Within r2SCAN+rVV10, WMg2Se5 in P2 is found to have a formation energy of -0.9 eV per atom.